Relaxed structures from a DFT study of interstitial O near the interface of Al2O3 on GaN(0001)

They can include metastable forms and reference structures, such as a clean host or a free molecule. Learned potentials proposed many of the starting structures, and made any amorphous part.

A periodic cell (Al52Ga75H4N75O80), relaxed in r2SCAN:
286
Lattice="11.4785 0 0 -0.4415 11.47 0 -0.3313 -0.3754 23.6772" pbc="T T T"
N 7.867 5.497 0.035
N 0.798 10.087 0.039
N 8.745 2.458 0.108
N 2.528 4.008 0.073
N 10.957 4.784 0.126
N 6.971 8.552 0.146
N 6.548 0.174 0.219
N 0.338 1.686 0.188
N 4.754 6.263 0.165
N 1.686 7.062 0.249
N 3.911 9.364 0.187
N 10.051 7.831 0.292
N 9.161 10.89 0.283
Ga 5.168 1.486 0.66
Ga 2.159 2.198 0.693
Ga 7.359 3.739 0.671
Ga 4.315 4.466 0.745
Ga 2.55 10.627 0.742
Ga 8.306 0.733 0.848
Ga 10.479 3.007 0.771
Ga 1.229 5.243 0.801
Ga 9.58 6.003 0.804
Ga 6.561 6.749 0.768
Ga 3.485 7.569 0.81
Ga 0.347 8.358 0.836
Ga 5.68 9.83 0.813
Ga 10.971 11.337 0.8
Ga 8.691 9.083 0.883
N 5.199 1.448 2.645
N 2.109 2.21 2.662
N 10.508 2.971 2.723
N 7.405 3.731 2.67
N 4.311 4.489 2.707
N 1.231 5.267 2.744
N 6.536 6.786 2.727
N 3.441 7.556 2.745
N 5.667 9.857 2.746
N 2.548 10.624 2.709
N 10.958 11.374 2.744
N 8.294 0.695 2.774
N 9.619 6.016 2.754
N 0.36 8.335 2.773
N 8.732 9.089 2.804
Ga 3.443 0.954 3.312
Ga 5.648 3.22 3.325
Ga 3.891 9.349 3.342
Ga 6.512 0.188 3.358
Ga 0.358 1.696 3.363
Ga 8.732 2.486 3.372
Ga 2.553 3.979 3.358
Ga 10.948 4.748 3.389
Ga 7.846 5.499 3.359
Ga 4.768 6.27 3.353
Ga 1.678 7.046 3.394
Ga 10.064 7.803 3.393
Ga 6.966 8.565 3.398
Ga 0.801 10.116 3.406
Ga 9.179 10.883 3.398
N 6.517 0.184 5.307
N 3.44 0.966 5.257
N 0.349 1.682 5.325
N 8.746 2.47 5.329
N 5.654 3.234 5.284
N 2.542 3.987 5.318
N 10.949 4.743 5.344
N 7.854 5.515 5.31
N 4.764 6.287 5.308
N 1.666 7.047 5.345
N 10.07 7.804 5.344
N 6.981 8.576 5.338
N 3.904 9.339 5.282
N 9.176 10.874 5.344
N 0.795 10.112 5.37
Ga 5.195 1.461 5.942
Ga 4.321 4.497 5.925
Ga 3.439 7.568 5.942
Ga 5.661 9.866 5.947
Ga 2.589 10.638 5.867
Ga 11.374 -0.091 6.006
Ga 8.282 0.683 5.961
Ga 2.111 2.198 5.965
Ga 10.515 2.957 5.989
Ga 7.413 3.739 5.955
Ga 1.228 5.262 5.991
Ga 9.614 6.016 5.964
Ga 6.534 6.79 5.95
Ga 0.348 8.321 5.995
Ga 8.75 9.084 5.981
N 3.012 10.707 7.727
N 8.251 0.692 7.913
N 5.236 1.524 7.884
N 2.098 2.2 7.927
N 7.433 3.751 7.906
N 4.314 4.509 7.872
N 9.598 5.985 7.915
N 6.539 6.802 7.898
N 3.426 7.557 7.893
N 8.777 9.07 7.937
N 5.73 9.871 7.891
N 11.265 -0.098 7.953
N 10.53 2.934 7.951
N 1.213 5.267 7.964
N 0.306 8.262 7.95
Ga 5.665 3.27 8.522
Ga 2.564 3.986 8.538
Ga 4.766 6.288 8.493
Ga 7.005 8.592 8.53
Ga 3.998 9.297 8.524
Ga 6.488 0.216 8.561
Ga 3.504 1.055 8.609
Ga 0.355 1.625 8.637
Ga 8.741 2.454 8.55
Ga 10.908 4.729 8.587
Ga 7.837 5.521 8.569
Ga 1.678 7.059 8.598
Ga 10.023 7.723 8.603
Ga 9.083 10.891 8.597
O 1.926 10.847 8.697
Ga 0.361 9.962 8.786
N 4.758 6.327 10.415
N 3.826 9.374 10.448
N 6.452 0.261 10.517
N 8.729 2.45 10.491
N 5.624 3.262 10.455
N 2.588 3.978 10.5
N 7.791 5.531 10.532
N 6.958 8.665 10.462
N 3.424 0.965 10.561
N 0.329 1.609 10.635
N 10.863 4.734 10.565
N 1.671 7.03 10.58
N 10.025 7.724 10.556
N 9.157 10.883 10.55
N 0.641 9.963 10.709
Ga 1.213 5.209 11.016
Ga 7.385 3.719 11.065
Ga 4.362 4.564 11.078
Ga 6.486 6.87 11.086
Ga 3.465 7.599 11.094
Ga 8.74 9.098 11.115
Ga 5.594 9.933 11.073
Ga 2.46 10.618 11.097
Ga 8.237 0.675 11.197
Ga 5.13 1.54 11.221
Ga 2.109 2.209 11.189
Ga 10.47 2.916 11.151
Ga 9.508 5.997 11.293
Ga 0.283 8.184 11.326
Ga -0.592 11.278 11.385
H 8.261 0.632 12.731
O 1.104 5.02 12.849
O 6.564 7.395 12.849
O 7.314 3.362 12.888
O 4.784 4.803 12.915
O 3.866 7.519 12.893
O 9.061 8.956 12.943
O 5.288 10.017 12.883
O 4.716 1.996 13
O 1.832 2.439 13.02
O 2.504 10.826 13.035
O 10.404 2.991 13.094
O 9.017 6.125 13.151
O 0.195 7.827 13.209
O -0.33 10.743 13.175
Al 8.121 7.667 13.68
Al 5.614 3.344 13.768
Al 0.537 3.564 13.798
Al 5.271 8.412 13.815
Al 8.735 2.897 13.9
Al 4.028 6.079 13.921
Al 0.838 6.359 13.964
Al 4.093 10.924 13.951
Al 10.545 9.191 14.115
Al 1.124 11.115 14.299
Al 2.931 2.374 14.436
O 8.677 1.323 14.762
O -0.285 5.221 14.85
O 2.432 6.194 14.769
Al 9.341 5.735 14.927
O 6.951 8.633 14.867
O 5.565 0.46 14.998
O 4.138 3.624 14.997
O 4.213 9.437 14.976
O 5.068 6.875 15.074
O 9.633 7.625 15.119
O 3.113 0.703 15.154
O 0.464 0.76 15.228
O 6.663 2.974 15.234
O 8.971 4.021 15.192
O 0.711 9.597 15.236
O 1.424 3.113 15.332
O 9.44 10.243 15.261
Al 10.18 0.499 15.38
Al 7.042 1.167 15.59
O 7.52 5.946 15.66
Al 7.949 9.643 15.962
Al 6.491 7.324 16.133
Al 7.458 4.223 16.297
Al 4.528 0.839 16.491
Al 2.433 6.502 16.512
Al 0.666 1.998 16.632
O 7.25 11.095 16.577
Al 4.333 3.963 16.728
Al -0.149 5.1 16.651
Al 4.071 9.171 16.668
O 10.348 1.485 16.83
O 0.743 6.558 16.875
O 2.604 8.218 16.866
Al 0.971 9.061 16.892
O 9.729 5.833 16.971
Al 9.606 7.617 17.038
O 7.956 8.272 17.099
O 6.157 1.45 17.207
O 3.814 2.358 17.266
O 5.914 4.525 17.371
O 3.215 5.212 17.421
O 5.327 8.068 17.358
O 10.757 8.906 17.445
O 0.06 3.588 17.501
O 3.988 10.764 17.468
O 8.505 3.825 17.778
Al 9.546 2.455 18.026
Al 7.141 0.374 18.088
O 1.529 1.409 18.136
O 1.552 9.85 18.472
Al 9.058 5.364 18.705
O 8.496 1.187 18.761
Al 3.282 2.31 18.952
O 9.69 7.225 19.015
Al 5.071 7.683 19.069
Al 10.274 9.315 19.124
Al 1.539 -0.024 19.207
Al 5.887 4.637 19.199
O 5.91 10.802 19.265
O -0.626 11.032 19.307
Al 0.317 3.478 19.378
O 2.142 3.678 19.366
O 10.711 4.966 19.442
Al 2.928 5.323 19.378
O 4.646 6.015 19.42
O 3.748 8.819 19.436
O 8.685 10.129 19.363
Al 4.096 10.657 19.369
O 10.564 2.21 19.49
O 1.669 6.644 19.455
O 3.398 0.601 19.608
Al 9.868 0.51 19.683
O 4.803 3.268 19.664
O 7.531 5.209 19.706
Al 1.943 8.449 19.652
Al -0.198 6.671 19.823
O 6.501 8.097 19.939
Al 7.117 9.69 19.868
O 0.114 8.506 20.084
O 1.582 -0.284 21.14
O 6.735 2.086 21.337
O 0.534 3.623 21.31
O 3.043 5.143 21.304
O 3.982 10.624 21.333
O 9.329 0.635 21.414
Al 5.238 2.937 21.546
O 5.805 4.77 21.526
O 2.041 8.647 21.474
O 3.407 2.286 21.558
O 8.964 3.858 21.578
Al 7.603 5.131 21.648
O 10.786 6.316 21.561
O 7.245 9.76 21.638
Al 3.166 0.458 21.678
O 8.025 6.92 21.724
O 4.833 7.642 21.743
O 10.028 9.263 21.743
Al 0.479 9.59 21.769
Al 8.348 2.135 21.898
Al 2.236 3.644 21.858
Al 10.609 4.517 21.922
Al 6.636 8.069 21.887
Al 4.48 5.896 21.981
Al 3.667 9.003 22.01
Al 9.632 7.525 22.144
Al 8.768 10.48 22.143
H -0.021 1.287 22.844
H 6.256 -0.23 22.875
H 1.347 6.713 22.907
N 5.266 2.867 23.642
N 3.095 0.511 23.651

A periodic cell (Al52Ga75H4N75O80, charge +1, net moment 1 μB), relaxed in r2SCAN:
286
Lattice="11.4785 0 0 -0.4415 11.47 0 -0.3313 -0.3754 23.6772" pbc="T T T"
N 7.859 5.513 0.041
N 0.797 10.105 0.04
N 8.74 2.474 0.113
N 2.526 4.022 0.074
N 10.951 4.803 0.127
N 6.54 0.189 0.228
N 0.336 1.707 0.192
N 4.748 6.28 0.173
N 6.962 8.568 0.154
N 3.905 9.378 0.192
N 1.683 7.082 0.251
N 10.046 7.849 0.293
N 9.156 10.904 0.29
Ga 5.161 1.502 0.669
Ga 2.159 2.214 0.696
Ga 7.353 3.756 0.673
Ga 4.311 4.484 0.749
Ga 2.547 10.644 0.745
Ga 8.299 0.749 0.848
Ga 10.473 3.028 0.77
Ga 1.225 5.262 0.793
Ga 9.573 6.022 0.802
Ga 6.554 6.766 0.776
Ga 3.481 7.589 0.82
Ga 0.342 8.376 0.834
Ga 5.67 9.847 0.823
Ga 10.968 11.357 0.797
Ga 8.684 9.099 0.886
N 5.186 1.474 2.659
N 2.111 2.237 2.669
N 10.497 3.008 2.722
N 7.392 3.763 2.674
N 4.305 4.523 2.713
N 1.224 5.299 2.737
N 6.527 6.818 2.736
N 2.54 10.652 2.711
N 10.952 11.407 2.742
N 8.284 0.723 2.776
N 9.606 6.049 2.753
N 3.434 7.593 2.757
N 0.351 8.363 2.77
N 8.719 9.121 2.809
N 5.647 9.886 2.761
Ga 3.433 0.971 3.327
Ga 0.351 1.735 3.346
Ga 5.637 3.249 3.326
Ga 2.545 4.016 3.35
Ga 6.504 0.216 3.361
Ga 8.719 2.518 3.36
Ga 10.94 4.79 3.377
Ga 7.836 5.532 3.361
Ga 4.76 6.306 3.358
Ga 1.67 7.077 3.389
Ga 10.054 7.835 3.385
Ga 6.952 8.6 3.404
Ga 3.87 9.387 3.366
Ga 0.794 10.145 3.396
Ga 9.173 10.916 3.389
N 6.51 0.221 5.315
N 3.426 0.983 5.289
N 0.341 1.747 5.31
N 8.726 2.514 5.318
N 5.636 3.268 5.291
N 2.534 4.04 5.311
N 10.937 4.807 5.333
N 7.842 5.562 5.318
N 4.752 6.337 5.317
N 1.657 7.089 5.341
N 10.056 7.853 5.34
N 3.867 9.395 5.322
N 9.173 10.924 5.343
N 6.96 8.63 5.35
N 0.78 10.151 5.35
Ga 5.186 1.493 5.938
Ga 2.11 2.256 5.938
Ga 10.491 3.025 5.945
Ga 7.396 3.784 5.946
Ga 4.311 4.545 5.919
Ga 2.554 10.677 5.943
Ga 11.377 -0.03 5.958
Ga 8.276 0.727 5.951
Ga 1.217 5.312 5.986
Ga 9.602 6.074 5.967
Ga 6.523 6.84 5.954
Ga 3.422 7.61 5.951
Ga 0.335 8.359 5.975
Ga 8.737 9.132 5.966
Ga 5.632 9.912 5.96
N -0.092 -0.018 7.933
N 8.275 0.723 7.912
N 5.173 1.502 7.891
N 2.111 2.272 7.896
N 10.489 3.042 7.901
N 7.4 3.794 7.901
N 4.311 4.566 7.867
N 9.595 6.092 7.925
N 6.529 6.868 7.905
N 3.402 7.627 7.909
N 0.333 8.376 7.948
N 8.755 9.138 7.921
N 5.627 9.931 7.917
N 2.547 10.688 7.902
N 1.205 5.332 7.97
Ga 0.345 1.79 8.514
Ga 8.725 2.509 8.522
Ga 5.625 3.285 8.502
Ga 2.567 4.051 8.527
Ga 4.75 6.355 8.483
Ga 6.974 8.667 8.526
Ga 3.861 9.407 8.535
Ga 0.796 10.159 8.471
Ga 9.166 10.925 8.543
Ga 6.496 0.254 8.563
Ga 3.421 0.996 8.552
Ga 10.891 4.822 8.576
Ga 7.833 5.579 8.555
Ga 1.657 7.126 8.605
Ga 10.053 7.853 8.605
N 5.615 3.295 10.438
N 4.746 6.382 10.406
O 0.839 10.176 10.43
N 6.464 0.298 10.528
N 3.381 0.987 10.515
N 0.353 1.826 10.471
N 8.73 2.505 10.463
N 2.596 4.062 10.489
N 7.797 5.579 10.523
N 6.989 8.72 10.466
N 3.829 9.42 10.483
N 9.219 10.929 10.499
N 10.86 4.832 10.563
N 1.648 7.137 10.617
N 10.053 7.822 10.566
Ga -0.084 0.064 11.02
Ga 1.208 5.279 11.035
Ga 6.483 6.914 11.039
Ga 2.118 2.299 11.148
Ga 10.452 3.025 11.115
Ga 7.378 3.762 11.054
Ga 4.373 4.616 11.064
Ga 3.464 7.636 11.126
Ga 5.626 9.959 11.079
Ga 8.269 0.729 11.166
Ga 5.119 1.579 11.188
Ga 8.767 9.163 11.168
Ga 2.589 10.695 11.2
Ga 9.508 6.071 11.298
Ga 0.246 8.228 11.425
H 8.346 0.63 12.696
O -0.265 9.805 12.747
O 1.146 4.9 12.848
O 6.48 7.322 12.827
N 0.023 11.127 12.814
O 7.306 3.323 12.865
O 4.793 4.787 12.902
O 3.825 7.496 12.928
O 5.336 9.968 12.894
O 4.678 1.998 12.982
O 1.832 2.35 12.988
O 8.969 8.831 12.984
O 10.398 2.95 13.054
O 2.587 10.762 13.075
O 8.982 6.066 13.162
O 0.144 7.559 13.248
Al 8.01 7.546 13.663
Al 5.616 3.329 13.756
Al 0.535 3.458 13.786
Al 5.256 8.354 13.83
Al 8.734 2.855 13.877
Al 4.035 6.033 13.932
Al 0.873 6.185 14.008
Al 4.175 10.856 13.966
Al 10.529 8.885 14.22
Al 2.966 2.353 14.39
Al 1.221 11.162 14.409
O 8.678 1.283 14.749
O 2.458 6.098 14.797
O -0.284 5.095 14.865
Al 9.352 5.676 14.935
O 6.942 8.562 14.862
O 5.563 0.455 14.993
O 4.144 3.611 14.987
O 4.25 9.401 15.002
O 5.066 6.83 15.089
O 3.099 0.691 15.172
O 6.654 2.943 15.222
O 8.955 3.967 15.182
O 9.69 7.538 15.179
O 0.716 9.578 15.204
O 9.468 10.18 15.184
O 0.424 0.695 15.258
O 1.44 3.029 15.304
Al 10.144 0.444 15.434
Al 7.052 1.146 15.583
O 7.526 5.919 15.626
Al 7.97 9.584 15.92
Al 6.489 7.28 16.154
Al 7.454 4.191 16.287
Al 4.543 0.825 16.508
Al 2.434 6.474 16.525
O 7.301 11.057 16.545
Al 0.663 1.971 16.639
Al 4.332 3.951 16.723
Al -0.149 5.06 16.669
Al 4.078 9.142 16.696
O 10.332 1.471 16.843
O 0.731 6.536 16.832
O 2.6 8.195 16.851
Al 0.972 9.042 16.88
O 9.722 5.772 16.979
Al 9.616 7.561 17.091
O 7.968 8.233 17.081
O 6.186 1.404 17.199
O 3.84 2.341 17.271
O 5.917 4.52 17.357
O 3.211 5.185 17.434
O 5.332 8.036 17.371
O 10.755 8.89 17.434
O 0.094 3.558 17.505
O 3.992 10.747 17.467
O 8.487 3.79 17.782
Al 9.525 2.426 18.044
Al 7.17 0.317 18.07
O 1.54 1.383 18.123
O 1.547 9.834 18.458
Al 9.056 5.321 18.715
O 8.496 1.15 18.77
Al 3.303 2.303 18.961
O 9.693 7.19 18.999
Al 5.073 7.67 19.089
Al 10.292 9.325 19.115
Al 1.552 -0.036 19.203
Al 5.888 4.63 19.194
O 5.921 10.766 19.249
O -0.618 11.032 19.305
Al 0.322 3.458 19.387
O 2.148 3.657 19.381
O 10.718 4.945 19.438
Al 2.929 5.307 19.387
O 4.646 6.002 19.42
O 1.666 6.632 19.439
O 3.744 8.81 19.424
O 8.696 10.11 19.357
Al 4.108 10.647 19.378
O 10.558 2.2 19.495
O 3.41 0.591 19.603
Al 9.874 0.499 19.698
O 4.811 3.263 19.663
O 7.529 5.197 19.707
Al 1.94 8.438 19.65
Al -0.2 6.655 19.823
O 6.507 8.081 19.949
Al 7.131 9.668 19.874
O 0.109 8.493 20.075
O 1.591 -0.287 21.133
O 6.731 2.083 21.347
O 0.53 3.616 21.316
O 3.04 5.144 21.306
O 3.986 10.619 21.332
O 9.33 0.634 21.422
O 5.801 4.773 21.536
O 2.036 8.644 21.471
O 3.411 2.285 21.556
Al 5.239 2.941 21.556
O 8.96 3.861 21.58
O 10.778 6.314 21.556
O 7.251 9.757 21.64
Al 3.172 0.459 21.68
Al 7.598 5.135 21.656
O 8.024 6.923 21.729
O 4.828 7.645 21.742
O 10.035 9.27 21.745
Al 0.479 9.596 21.774
Al 8.345 2.138 21.904
Al 2.235 3.642 21.858
Al 10.606 4.517 21.924
Al 6.633 8.07 21.898
Al 4.476 5.899 21.989
Al 3.662 9.003 22.017
Al 9.631 7.531 22.144
Al 8.769 10.482 22.152
H -0.02 1.313 22.848
H 6.245 -0.215 22.884
H 1.353 6.737 22.908
N 3.093 0.525 23.653
N 5.26 2.882 23.65

A periodic cell (Al52Ga75H4N75O80, charge +1, net moment 1 μB), relaxed in r2SCAN:
286
Lattice="11.4785 0 0 -0.4415 11.47 0 -0.3313 -0.3754 23.6772" pbc="T T T"
N 7.859 5.5 0.037
N 0.795 10.088 0.037
N 8.738 2.461 0.108
N 2.525 4.011 0.065
N 10.95 4.788 0.126
N 6.963 8.554 0.148
N 6.541 0.174 0.221
N 0.334 1.69 0.185
N 4.749 6.265 0.17
N 1.681 7.063 0.248
N 3.904 9.364 0.188
N 10.043 7.834 0.296
N 9.155 10.892 0.286
Ga 5.162 1.486 0.658
Ga 2.157 2.201 0.684
Ga 7.353 3.741 0.67
Ga 4.309 4.468 0.743
Ga 2.546 10.629 0.737
Ga 8.299 0.736 0.844
Ga 10.473 3.011 0.765
Ga 1.224 5.243 0.794
Ga 9.573 6.005 0.802
Ga 6.555 6.752 0.77
Ga 3.479 7.571 0.811
Ga 0.342 8.357 0.831
Ga 5.672 9.831 0.815
Ga 10.967 11.34 0.792
Ga 8.682 9.086 0.881
N 5.192 1.449 2.648
N 2.111 2.211 2.656
N 10.501 2.978 2.717
N 7.398 3.734 2.671
N 4.306 4.492 2.708
N 1.227 5.265 2.739
N 6.531 6.79 2.731
N 3.437 7.56 2.747
N 2.545 10.627 2.705
N 10.955 11.379 2.738
N 8.289 0.698 2.771
N 9.612 6.017 2.753
N 0.355 8.332 2.769
N 8.724 9.092 2.804
N 5.657 9.859 2.751
Ga 3.437 0.952 3.311
Ga 0.356 1.706 3.34
Ga 5.642 3.221 3.321
Ga 3.88 9.353 3.344
Ga 6.509 0.19 3.353
Ga 8.727 2.489 3.363
Ga 2.548 3.981 3.352
Ga 10.943 4.753 3.381
Ga 7.84 5.502 3.356
Ga 4.763 6.274 3.35
Ga 1.676 7.043 3.382
Ga 10.057 7.804 3.381
Ga 6.959 8.57 3.399
Ga 0.798 10.115 3.389
Ga 9.175 10.886 3.381
N 6.521 0.185 5.306
N 3.434 0.963 5.268
N 0.349 1.704 5.302
N 8.743 2.471 5.324
N 5.647 3.233 5.284
N 2.538 3.987 5.319
N 10.944 4.751 5.342
N 7.849 5.518 5.311
N 4.758 6.292 5.309
N 1.668 7.039 5.336
N 10.06 7.806 5.336
N 6.976 8.585 5.346
N 3.889 9.344 5.292
N 0.792 10.111 5.347
N 9.177 10.879 5.332
Ga 11.375 -0.067 5.941
Ga 5.195 1.458 5.926
Ga 7.408 3.74 5.942
Ga 4.315 4.502 5.917
Ga 6.529 6.795 5.944
Ga 3.433 7.568 5.941
Ga 5.647 9.87 5.941
Ga 2.593 10.646 5.886
Ga 8.289 0.683 5.952
Ga 2.104 2.203 5.959
Ga 10.509 2.966 5.973
Ga 1.225 5.261 5.984
Ga 9.608 6.021 5.96
Ga 0.342 8.307 5.955
Ga 8.75 9.092 5.972
N 2.623 10.66 7.817
N -0.093 -0.082 7.909
N 8.3 0.667 7.911
N 5.191 1.464 7.875
N 2.09 2.195 7.934
N 10.521 2.948 7.945
N 7.415 3.74 7.895
N 4.307 4.514 7.867
N 9.604 6.017 7.916
N 6.534 6.813 7.895
N 3.417 7.58 7.902
N 0.343 8.319 7.93
N 8.774 9.09 7.935
N 5.652 9.883 7.892
N 1.212 5.267 7.968
Ga 0.854 10.134 8.315
Ga 6.514 0.206 8.536
Ga 3.447 0.947 8.548
Ga 8.733 2.452 8.532
Ga 5.636 3.243 8.49
Ga 2.567 3.978 8.534
Ga 7.834 5.525 8.549
Ga 4.76 6.302 8.485
Ga 6.981 8.612 8.507
Ga 3.888 9.368 8.508
Ga 0.343 1.659 8.622
Ga 10.899 4.746 8.576
Ga 1.669 7.065 8.576
Ga 10.062 7.78 8.588
Ga 9.193 10.878 8.583
N 1.208 10.208 10.221
N 5.619 3.264 10.42
N 4.75 6.323 10.413
N 6.986 8.652 10.442
N 6.46 0.256 10.49
N 3.436 0.97 10.512
N 8.726 2.453 10.474
N 2.59 3.955 10.502
N 7.757 5.506 10.515
N 9.967 7.644 10.548
N 3.905 9.365 10.458
N 9.13 10.894 10.547
N 0.321 1.591 10.648
N 10.864 4.727 10.562
N 1.666 7.029 10.586
O 0.101 9.721 10.821
Ga 7.368 3.704 11.048
Ga 1.224 5.175 11.017
Ga 10.455 2.927 11.147
Ga 4.366 4.557 11.068
Ga 6.484 6.866 11.076
Ga 3.476 7.6 11.096
Ga 8.754 9.083 11.098
Ga 5.67 9.92 11.065
Ga 8.213 0.693 11.18
Ga 5.159 1.552 11.165
Ga 2.116 2.191 11.201
Ga 2.759 10.686 11.249
Ga 9.452 5.932 11.289
Ga 0.169 7.895 11.399
Ga 11.154 -0.061 11.501
H 8.296 0.638 12.715
O 6.593 7.413 12.832
O 7.309 3.347 12.87
O 4.783 4.773 12.911
O 1.091 5.013 12.851
O 3.892 7.529 12.889
O 9.113 8.961 12.926
O 5.317 10.032 12.873
O 4.778 1.922 12.951
O 1.83 2.42 13.033
O 10.39 2.974 13.087
O 2.552 10.817 13.09
O 9.025 6.12 13.153
O -0.279 10.78 13.168
O 0.211 7.79 13.258
Al 8.152 7.68 13.677
Al 5.605 3.296 13.755
Al 0.509 3.562 13.804
Al 5.302 8.418 13.814
Al 8.713 2.896 13.903
Al 4.065 6.08 13.902
Al 0.861 6.322 14.018
Al 4.159 10.939 13.972
Al 10.559 9.198 14.149
Al 1.142 11.142 14.361
Al 2.868 2.379 14.5
O 8.668 1.322 14.763
O 2.478 6.159 14.754
O -0.284 5.185 14.855
Al 9.341 5.731 14.939
O 6.973 8.644 14.854
O 5.559 0.491 15.033
O 4.139 3.568 14.995
O 4.265 9.45 14.981
O 5.096 6.88 15.058
O 9.63 7.634 15.113
O 3.084 0.706 15.182
O 6.669 2.975 15.224
O 8.961 4.022 15.188
O 0.701 9.593 15.23
O 0.447 0.763 15.267
O 1.395 3.116 15.339
O 9.44 10.261 15.253
Al 10.162 0.52 15.417
Al 7.045 1.184 15.616
O 7.532 5.955 15.675
Al 7.951 9.658 15.963
Al 6.504 7.335 16.135
Al 7.448 4.231 16.294
Al 4.525 0.854 16.523
Al 2.474 6.516 16.489
O 7.256 11.11 16.586
Al 0.647 2.021 16.668
Al 4.326 3.956 16.727
Al -0.124 5.131 16.661
Al 4.093 9.187 16.674
O 10.325 1.541 16.84
O 0.755 6.632 16.754
O 2.633 8.228 16.837
Al 0.966 9.001 16.882
O 9.75 5.842 16.966
Al 9.593 7.622 17.046
O 7.951 8.286 17.095
O 6.161 1.468 17.229
O 3.801 2.361 17.283
O 5.904 4.524 17.362
O 3.199 5.207 17.407
O 5.335 8.068 17.356
O 10.745 8.907 17.438
O 0.113 3.632 17.515
O 3.996 10.773 17.477
O 8.496 3.845 17.776
Al 7.132 0.375 18.106
O 1.516 1.414 18.149
Al 9.503 2.464 18.058
O 1.541 9.831 18.455
Al 9.051 5.375 18.711
O 8.483 1.188 18.784
Al 3.289 2.316 18.982
O 9.677 7.226 19.009
Al 5.07 7.683 19.07
Al 10.274 9.329 19.119
Al 1.541 -0.034 19.196
Al 5.881 4.64 19.197
O 5.907 10.794 19.272
O -0.628 11.041 19.297
Al 0.316 3.489 19.387
O 2.146 3.683 19.385
O 10.701 4.976 19.445
Al 2.918 5.331 19.379
O 4.636 6.015 19.404
O 1.646 6.647 19.416
O 3.742 8.816 19.428
O 8.684 10.134 19.361
Al 4.097 10.653 19.383
O 10.554 2.225 19.489
O 3.395 0.594 19.604
Al 1.936 8.449 19.649
Al 9.87 0.516 19.693
O 4.808 3.267 19.666
O 7.522 5.215 19.706
Al -0.216 6.679 19.835
O 6.5 8.094 19.939
Al 7.119 9.685 19.872
O 0.103 8.509 20.083
O 1.58 -0.293 21.131
O 6.731 2.084 21.338
O 0.525 3.632 21.31
O 3.032 5.162 21.302
O 3.975 10.619 21.333
O 9.332 0.638 21.42
O 3.4 2.287 21.544
Al 5.238 2.938 21.55
O 5.796 4.774 21.527
O 2.034 8.636 21.47
O 8.956 3.862 21.577
O 10.777 6.322 21.567
O 7.244 9.759 21.64
Al 3.159 0.456 21.676
Al 7.594 5.134 21.651
O 8.019 6.921 21.727
O 4.828 7.642 21.74
O 10.024 9.266 21.745
Al 2.231 3.651 21.847
Al 0.473 9.587 21.77
Al 8.343 2.138 21.9
Al 10.599 4.521 21.924
Al 6.63 8.069 21.89
Al 4.473 5.899 21.988
Al 3.659 8.998 22.011
Al 9.621 7.531 22.15
Al 8.764 10.482 22.146
H -0.026 1.293 22.84
H 6.247 -0.231 22.877
H 1.347 6.715 22.905
N 3.09 0.513 23.646
N 5.259 2.868 23.642
